| crystal | space group | method | remark | isotropic aggregate V_P [km/s] | polycrystalline transverse sound velocity [km/s] | elastic Debye temperature θ_D [K] |
|---|---|---|---|---|---|---|
| Zr2TiAg3Zn3In3 | Cmm2 | DFT-PBEsol | - | 4.372 | 2.231 | 284.9 |
| cubic LiZrIrGe | F-43m | PET-MAD-S 1.6 (machine-learned potential) | - | 4.758 | 2.363 | 316.9 |
| monoclinic Mg3Zn3SSe2Te3 | Pm | DFT-PBEsol | - | 4.093 | 2.042 | 228.6 |
| orthorhombic WTi3N4 | Pmm2 | DFT-PBEsol | - | 8.398 | 5.048 | 782.2 |
| triclinic CoSnCl4F2 | P-1 | DFT-PBEsol | - | 4.011 | 2.410 | 291.8 |
| monoclinic In2AlGaP2Sb2 | Cm | DFT-PBEsol | - | 4.535 | 2.516 | 278.8 |
| triclinic CsRb3H4Se4 | P1 | DFT-r2SCAN | - | 2.343 | 1.202 | 128.0 |
| Zn3PtSn8 | Pm-3m | MACE-MPA-0 (machine-learned potential) | - | 3.043 | 1.089 | 125.8 |
| cubic Ni8N | Fm-3m | MACE-MPA-0 (machine-learned potential) | - | 6.232 | 3.131 | 479.5 |
| orthorhombic ZrTiPd | Cmcm | DFT-HSE06 | - | 5.208 | 2.579 | 328.8 |
| cubic TiFeCuIn | F-43m | PET-OMat-S (machine-learned potential) | not the ground state | 4.799 | 2.458 | 332.0 |
| orthorhombic La2Au3Cu | Pmm2 | DFT-PBEsol | - | 3.136 | 1.290 | 153.7 |
| orthorhombic Mg3Hf3Cu3ZnIn2 | Imm2 | DFT-r2SCAN | - | 4.239 | 2.243 | 285.6 |
| monoclinic CsKPb2O3 | C2 | DFT-PBEsol | - | 2.289 | 1.257 | 144.4 |
| cubic RuSn | Pm-3m | DFT-r2SCAN | - | 5.045 | 2.454 | 322.0 |
| orthorhombic V5Ir | Cmmm | DFT-PBEsol | - | 6.143 | 3.090 | 438.8 |
| cubic V3PdN | Pm-3m | PET-MAD-S 1.6 (machine-learned potential) | - | 6.103 | 2.651 | 388.7 |
| triclinic CdGaAlSTeSe2 | P1 | DFT-PBEsol | - | 3.557 | 1.997 | 222.8 |
| orthorhombic InGa3P2Sb2 | Amm2 | DFT-HSE06 | - | 4.732 | 2.739 | 306.2 |
| Ba2HfMnO6 | Fm-3m | PET-OMat-S (machine-learned potential) | not the ground state | 6.218 | 3.716 | 514.4 |
| orthorhombic Sc4MoWN8 | F222 | DFT-PBEsol | - | 6.526 | 3.281 | 470.4 |
| monoclinic Lu3ScN2O3 | Cm | DFT-PBEsol | - | 5.054 | 2.728 | 377.6 |
| NiAl7 | Fm-3m | DFT-PBEsol | - | 7.173 | 4.024 | 541.4 |
| orthorhombic Nb3W2Mo | Amm2 | DFT-PBEsol | - | 5.363 | 2.631 | 346.4 |